TiNb₁₅ (No. 221), neutral niobium vacancy (site 4 of 4), cell size N_atoms = 32; r2SCAN+D3(BJ)-ATM; density of states N(E) averaged over approximately EF ± 0.4 eV: 1.245 states/eV per atom
2H-TaSe2 (P63/mmc), Sb substituting for Ta, 1 in 8; rev-vdW-DF2 (remark: doubtful: the cells may differ in a second way, such as a distortion that only some of them made, so their differences needn't come from the stated change); density of states N(E) averaged over approximately EF ± 0.4 eV: 0.600 states/eV per atom
In₆GaN₂As₅ (No. 160); DFT-r2SCAN; density of states N(E) averaged over approximately EF ± 0.4 eV: 0.096 states/eV per atom
Ba6Ga5O (R-3c), neutral Ba vacancy, 24-atom cell; DFT-r2SCAN (remark: doubtful: the average over energy may be far from the value at the Fermi level itself, and can even change the other way); density of states N(E) averaged over approximately EF ± 0.4 eV: 0.424 states/eV per atom